Calculated properties

Calculations on a-Ge₂₆Si₂₃Te₅₁ (at.%) with r²SCAN with HSE06's shift (remark: a learned potential made the glass) yield a refractive index n at λ = 1550 nm of 3.971.

Calculations on a-As₂₉Sb₂₀Te₅₁ (at.%) with r²SCAN with HSE06's shift (remark: a learned potential made the glass) yield a refractive index n at λ = 1550 nm of 4.752.

Calculations on a-Ge₂₂Si₈Te₆₃Se₇ (at.%) with r²SCAN with HSE06's shift (remark: a learned potential made the glass) yield a refractive index n at λ = 1550 nm of 3.676.

With r²SCAN with HSE06's shift, we obtain for a-Ge₂₄Sb₁₈Te₅₈ (at.%) (remark: a learned potential made the glass) a refractive index n at λ = 1550 nm of 4.733.

Calculations on amorphous Si26As14Ge12Te48 with r²SCAN with HSE06's shift (remark: a learned potential made the glass) yield a refractive index n at λ = 1550 nm of 3.638.

With r²SCAN with HSE06's shift, we obtain for amorphous As23Sb23Ge14S40 (remark: a learned potential made the glass) a refractive index n at λ = 1550 nm of 3.163.

With r²SCAN with HSE06's shift, we obtain for a-Ge₁₇Te₃₃Se₅₀ (at.%) (remark: a learned potential made the glass) a refractive index n at λ = 1550 nm of 3.162.

With r²SCAN with HSE06's shift, we obtain for amorphous Sb15Ge13Se72 (remark: a learned potential made the glass) a refractive index n at λ = 1550 nm of 2.805.

With r²SCAN with HSE06's shift, we obtain for a-Ge₁₃Te₆₀S₂₇ (at.%) (remark: a learned potential made the glass) a refractive index n at λ = 1550 nm of 3.975.

Calculations on a-As₁₃Sb₃₄Se₅₃ (at.%) with r²SCAN with HSE06's shift (remark: a learned potential made the glass) yield a refractive index n at λ = 1550 nm of 3.392.

With r²SCAN with HSE06's shift, we obtain for amorphous Ge41As20Sb8Te31 (remark: a learned potential made the glass) a refractive index n at λ = 1550 nm of 4.817.

Calculations on a-Ge₂₁As₂₈Te₂₉Se₂₂ (at.%) with r²SCAN with HSE06's shift (remark: a learned potential made the glass) yield a refractive index n at λ = 1550 nm of 3.483.

Calculations on a-Ge₁₃Sb₁₉Te₂₈Se₄₀ (at.%) with r²SCAN with HSE06's shift (remark: a learned potential made the glass) yield a refractive index n at λ = 1550 nm of 3.456.

Calculations on amorphous Sb54Te46 with r²SCAN with HSE06's shift (remark: a learned potential made the glass) yield a refractive index n at λ = 1550 nm of 5.576.

With r²SCAN with HSE06's shift, we obtain for a-Sb₄₉Te₂₄Se₂₇ (at.%) (remark: a learned potential made the glass) a refractive index n at λ = 1550 nm of 4.637.

With r²SCAN with HSE06's shift, we obtain for a-Ge₂₉Te₇S₆₄ (at.%) (remark: a learned potential made the glass) a refractive index n at λ = 1550 nm of 2.154.

Calculations on a-Ge₃₂As₂₄Te₄₄ (at.%) with r²SCAN with HSE06's shift (remark: a learned potential made the glass) yield a refractive index n at λ = 1550 nm of 4.418.

With r²SCAN with HSE06's shift, we obtain for a-Ge₁₂Sb₂₇Se₁₂S₄₉ (at.%) (remark: a learned potential made the glass) a refractive index n at λ = 1550 nm of 2.594.

Calculations on a-Si₂₆Te₁₂Se₆₂ (at.%) with r²SCAN with HSE06's shift (remark: a learned potential made the glass) yield a refractive index n at λ = 1550 nm of 2.390.

With r²SCAN with HSE06's shift, we obtain for a-Ge₁₇Sb₂₇Te₅₀Se₆ (at.%) (remark: a learned potential made the glass) a refractive index n at λ = 1550 nm of 4.561.

With r²SCAN with HSE06's shift, we obtain for a-Ga₁₃Sb₂₈Se₅₉ (at.%) (remark: a learned potential made the glass) a refractive index n at λ = 1550 nm of 3.069.

With r²SCAN with HSE06's shift, we obtain for a-Ge₂₁Si₆Te₂₁Se₅₂ (at.%) (remark: a learned potential made the glass) a refractive index n at λ = 1550 nm of 2.686.

Calculations on a-Ge₆As₁₅S₇₉ (at.%) with r²SCAN with HSE06's shift (remark: a learned potential made the glass) yield a refractive index n at λ = 1550 nm of 2.188.

With r²SCAN with HSE06's shift, we obtain for a-Ge₂₁As₄₂Se₃₇ (at.%) (remark: a learned potential made the glass) a refractive index n at λ = 1550 nm of 3.238.